DFT results

When MnNiSi2 [P21] is calculated with DFT (r2SCAN), the largest site-resolved magnetic moment is 1.69 μB, the magnetization is 0.00 T, the absolute value of the spin polarization at E_F is 0.00 % and the energetic preference for ferromagnetism over the lowest-lying alternative ordering is -29 meV per magnetic atom.
When Sr12Mn6O23 [P-1] is calculated with r²SCAN+U+rVV10, the largest site-resolved magnetic moment is 3.13 μB, the magnetization is 0.00 T and the energetic preference for ferromagnetism over the lowest-lying alternative ordering is -30 meV per magnetic atom.
When strontium osmium oxide (SrOsO3) [#62] is calculated with DFT (r2SCAN), the largest site-resolved magnetic moment is 0.99 μB, the magnetization is 0.38 T, the absolute value of the spin polarization at E_F is 93 % and the energetic preference for ferromagnetism over the lowest-lying alternative ordering is 45 meV per magnetic atom.
When praseodymium scandium silicide (Pr2ScSi2) [#127] is calculated with DFT (r2SCAN) (remark: 4f moments left out; the magnetic order is undecided), the largest site-resolved magnetic moment is 0.15 μB, the magnetization is 0.04 T, the absolute value of the spin polarization at E_F is 14 % and the energetic preference for ferromagnetism over the lowest-lying alternative ordering is 4 meV per magnetic atom.
When MnIn15Te8S16 [#8] is calculated with DFT-PBEsol (remark: the magnetic order is undecided), the largest site-resolved magnetic moment is 3.34 μB, the magnetization is 0.04 T and the energetic preference for ferromagnetism over the lowest-lying alternative ordering is 0.0 meV per magnetic atom.
When intermetallic Sc6Co5 [#139] is calculated with DFT (r2SCAN), the largest site-resolved magnetic moment is 1.26 μB, the magnetization is 0.11 T, the absolute value of the spin polarization at E_F is 40 % and the energetic preference for ferromagnetism over the lowest-lying alternative ordering is 6 meV per magnetic atom.
When Ba3La8CuF32 [Cm] is calculated with DFT-PBEsol (remark: the magnetic order is undecided), the largest site-resolved magnetic moment is 0.71 μB, the magnetization is 0.02 T and the energetic preference for ferromagnetism over the lowest-lying alternative ordering is 0.0 meV per magnetic atom.
When intermetallic Lu3In [#194] is calculated with DFT (r2SCAN) (remark: the magnetic order is undecided), the largest site-resolved magnetic moment is 0.26 μB, the magnetization is 0.14 T and the absolute value of the spin polarization at E_F is 43 %.
When intermetallic Y3Ni4Ga4 [#71] is calculated with DFT (r2SCAN) (remark: the magnetic order is undecided), the largest site-resolved magnetic moment is 0.24 μB, the magnetization is 0.03 T, the absolute value of the spin polarization at E_F is 5 % and the energetic preference for ferromagnetism over the lowest-lying alternative ordering is 0.0 meV per magnetic atom.
We ran DFT (r2SCAN) on manganese cobalt silicide (Mn3CoSi4) [#146] and found that its largest site-resolved magnetic moment is 2.10 μB, its magnetization is 0.79 T, its absolute value of the spin polarization at E_F is 58 % and its energetic preference for ferromagnetism over the lowest-lying alternative ordering is 34 meV per magnetic atom.
When Lu8AgGe3O20 [#1] is calculated with DFT (r2SCAN) (remark: the magnetic order is undecided), the largest site-resolved magnetic moment is 0.61 μB and the magnetization is 0.00 T.
When intermetallic NaGdGa4 [#187] is calculated with DFT (r2SCAN), the largest site-resolved magnetic moment is 7.08 μB, the magnetization is 0.00 T, the absolute value of the spin polarization at E_F is 0.00 % and the energetic preference for ferromagnetism over the lowest-lying alternative ordering is -6 meV per magnetic atom.
When intermetallic CoRu5Al6 [#65] is calculated with DFT (r2SCAN), the largest site-resolved magnetic moment is 0.64 μB, the magnetization is 0.00 T, the absolute value of the spin polarization at E_F is 0.00 % and the energetic preference for ferromagnetism over the lowest-lying alternative ordering is -6 meV per magnetic atom.